## molybdenite (MoS2) [P63/mmc], Ti incorporated on the Mo sublattice next to Cl incorporated on the S sublattice, 2H polytype, at the measured lattice, charge -1, atom: Cl with 1 Ti at 2.47 Å, 2 Mo at 2.47 Å and 2 S at 3.12 to 3.18 Å, part of the defect
HSE06 ΔSCF on r2SCAN geometries results
remark: such values missed their lab check, which had only other elements
Cl 2p core-level shift with respect to Cl_S in the +1 charge state: -1.17 eV

## α-Al2O3 [R-3c], C on Al's site, net spin 1 μB at charge 0 and 0 μB at charge -1
HSE06 results
remark: it has rearranged away from the named sites
ΔQ (0/-1): 2.53 amu^½ Å
largest shift in atomic position between the relaxed 0 and -1 charge states: 0.34 Å